Hf<sub>2</sub>Au in No. 139 (under uniaxial strain of -2.25% in the [100] direction) was studied in revTPSS, where its DOS near E<sub>F</sub> (about ±0.2 eV) equals 0.351 states/eV per atom, its average band velocity magnitude at E<sub>F</sub> equals 5.214 10⁵ m/s, its ΔE vs. the undeformed cell equals 4.670 meV per atom and its uniaxial stress (+ tensile, − compressive) equals -3.569 GPa. Within GGA-PBE, Ir2Cu in I4/mcm is found to have a DOS near E<sub>F</sub> (about ±0.2 eV) of 1.472 states/eV per atom. Within DFT-LDA, bcc Au (remark: doubtful) is found to have a DOS near E<sub>F</sub> (about ±0.2 eV) of 0.276 states/eV per atom. Within WC, Hf2N in P42/mnm (+1% uniaxial strain along [001]) is found to have a DOS near E<sub>F</sub> (about ±0.2 eV) of 0.433 states/eV per atom. NbTa<sub>5</sub>IrPt in No. 25 was studied in LAK, where its DOS near E<sub>F</sub> (about ±0.2 eV) equals 0.689 states/eV per atom. PdAu2In3 in R3m (at 8 GPa) was studied in GGA-PBEsol, where its DOS near E<sub>F</sub> (about ±0.2 eV) equals 0.365 states/eV per atom. TiWRuCu in No. 99 (in the unit cell of TiWAgCu) was studied in RPBE, where its DOS near E<sub>F</sub> (about ±0.2 eV) equals 0.771 states/eV per atom and its average band velocity magnitude at E<sub>F</sub> equals 2.961 10⁵ m/s. Sr2RuNbO6 in I4/m was studied in r²SCAN, where its DOS near E<sub>F</sub> (about ±0.2 eV) equals 0.295 states/eV per atom, its spin polarisation near the Fermi level equals -99.83 % and its maximum local spin moment equals 0.624 Bohr magnetons. Within r²SCAN, TaW in No. 65 is found to have a DOS near E<sub>F</sub> (about ±0.2 eV) of 0.732 states/eV per atom, an average band velocity magnitude at E<sub>F</sub> of 6.480 10⁵ m/s, a Hill-averaged shear modulus G<sub>H</sub> of 72.84 GPa, a polycrystalline Young's modulus (Hill) of 199.6 GPa, a polycrystalline Poisson's ratio ν (Hill average) of 0.370 and a longitudinal acoustic velocity (polycrystalline average) of 4.431 km s⁻¹. Within GGA-PBEsol, PtNiGeSi in No. 31 (under uniaxial strain of -1.6% in the [001] direction) is found to have a DOS near E<sub>F</sub> (about ±0.2 eV) of 0.261 states/eV per atom, a ΔE vs. the undeformed cell of 1.888 meV per atom and a uniaxial stress (+ tensile, − compressive) of -2.543 GPa. BaCrSb2 in I4/mmm was studied in GGA-PBEsol, where its DOS near E<sub>F</sub> (about ±0.2 eV) equals 0.741 states/eV per atom and its maximum local spin moment equals 3.093 Bohr magnetons. Within r²SCAN, AgAl<sub>3</sub> in No. 139 is found to have a DOS near E<sub>F</sub> (about ±0.2 eV) of 0.310 states/eV per atom and an average band velocity magnitude at E<sub>F</sub> of 13.94 10⁵ m/s. TiAlAs in No. 43 (+3.6% (001) biaxial strain) was studied in MS2, where its DOS near E<sub>F</sub> (about ±0.2 eV) equals 0.362 states/eV per atom. Within GGA-PBE, Ag<sub>3</sub>Cu<sub>3</sub>Al<sub>2</sub> in No. 6 (in the unit cell of Ag<sub>3</sub>Cu<sub>3</sub>Sn<sub>2</sub>) is found to have a DOS near E<sub>F</sub> (about ±0.2 eV) of 0.328 states/eV per atom. L12 AgAu3 in Pm-3m (+1.5% biaxial strain in the (001) plane) was studied in BLYP, where its DOS near E<sub>F</sub> (about ±0.2 eV) equals 0.299 states/eV per atom, its average band velocity magnitude at E<sub>F</sub> equals 10.01 10⁵ m/s, its ΔE vs. the undeformed cell equals 2.076 meV per atom and its mean in-plane stress (negative in compression) equals 0.835 GPa. Within rev-vdW-DF2, PtPdSi<sub>2</sub> in No. 26 (under uniaxial strain of +2% in the [001] direction) is found to have a DOS near E<sub>F</sub> (about ±0.2 eV) of 0.254 states/eV per atom, a ΔE vs. the undeformed cell of 3.379 meV per atom and a uniaxial stress (+ tensile, − compressive) of 3.370 GPa. Within MS2, ZrCrN2 in P4/mmm is found to have a DOS near E<sub>F</sub> (about ±0.2 eV) of 0.326 states/eV per atom, an average band velocity magnitude at E<sub>F</sub> of 6.029 10⁵ m/s, a spin polarisation near the Fermi level of -1.16 % and a maximum local spin moment of 2.576 Bohr magnetons. TiTaAl<sub>6</sub> in No. 65 was studied in GGA-PBEsol, where its DOS near E<sub>F</sub> (about ±0.2 eV) equals 0.293 states/eV per atom. rock-salt LuS in Fm-3m was studied in PW91, where its DOS near E<sub>F</sub> (about ±0.2 eV) equals 0.423 states/eV per atom and its average band velocity magnitude at E<sub>F</sub> equals 9.366 10⁵ m/s. Pt3SSe5 in P3m1 (+1% biaxial strain in the (0001) plane) was studied in PBE+D3(BJ), where its DOS near E<sub>F</sub> (about ±0.2 eV) equals 0.226 states/eV per atom, its ΔE vs. the undeformed cell equals 2.194 meV per atom and its mean in-plane stress (negative in compression) equals 1.907 GPa. Within r²SCAN+D3(BJ), KIn<sub>2</sub>CSb in No. 99 (+3% (001) biaxial strain) is found to have a DOS near E<sub>F</sub> (about ±0.2 eV) of 0.328 states/eV per atom. Hg<sub>4</sub>Sb in No. 166 (external pressure of 1.5 GPa) was studied in PBE+D3(BJ), where its DOS near E<sub>F</sub> (about ±0.2 eV) equals 0.368 states/eV per atom. Within r²SCAN, LiAgCl<sub>3</sub> in No. 161 is found to have a DOS near E<sub>F</sub> (about ±0.2 eV) of 0.522 states/eV per atom. Nd<sub>2</sub>O<sub>2</sub>Te in No. 164 was studied in GGA-PBE, where its DOS near E<sub>F</sub> (about ±0.2 eV) equals 4.833 states/eV per atom, its spin polarisation near the Fermi level equals 99.55 % and its maximum local spin moment equals 3.038 Bohr magnetons. PbTi2NbO6 in R32 was studied in GGA-PBEsol, where its DOS near E<sub>F</sub> (about ±0.2 eV) equals 0.595 states/eV per atom and its maximum local spin moment equals 0.000 Bohr magnetons. Sn<sub>2</sub>STe in No. 6 (in the unit cell of Ge<sub>2</sub>STe) was studied in DFT-LDA, where its DOS near E<sub>F</sub> (about ±0.2 eV) equals 0.166 states/eV per atom and its average band velocity magnitude at E<sub>F</sub> equals 5.097 10⁵ m/s. RuCS in No. 31 was studied in GGA-PBEsol, where its DOS near E<sub>F</sub> (about ±0.2 eV) equals 0.212 states/eV per atom. Within r²SCAN, Mn<sub>3</sub>WP<sub>2</sub>As<sub>2</sub> in No. 6 (+1.2% (001) biaxial strain) is found to have a DOS near E<sub>F</sub> (about ±0.2 eV) of 0.437 states/eV per atom, a spin polarisation near the Fermi level of 1.35 % and a maximum local spin moment of 2.614 Bohr magnetons. Within revPBE, FeCoB<sub>2</sub> in No. 31 (-1.5% (010) biaxial strain) is found to have a DOS near E<sub>F</sub> (about ±0.2 eV) of 0.551 states/eV per atom, a spin polarisation near the Fermi level of -63.42 %, a maximum local spin moment of 1.302 Bohr magnetons, a ΔE vs. the undeformed cell of 4.618 meV per atom and a mean in-plane stress (negative in compression) of -6.428 GPa. Within DFT-LDA, Hf<sub>2</sub>Ta<sub>3</sub>C<sub>5</sub> in No. 166 (-2% (0001) biaxial strain) is found to have a DOS near E<sub>F</sub> (about ±0.2 eV) of 0.256 states/eV per atom. NbTi<sub>3</sub>C<sub>4</sub> in No. 166 (-1% (0001) biaxial strain) was studied in DFT-LDA, where its DOS near E<sub>F</sub> (about ±0.2 eV) equals 0.249 states/eV per atom, its ΔE vs. the undeformed cell equals 3.943 meV per atom and its mean in-plane stress (negative in compression) equals -6.272 GPa. SrGe2 in P6/mmm was studied in DFT-LDA, where its DOS near E<sub>F</sub> (about ±0.2 eV) equals 0.422 states/eV per atom and its average band velocity magnitude at E<sub>F</sub> equals 6.955 10⁵ m/s.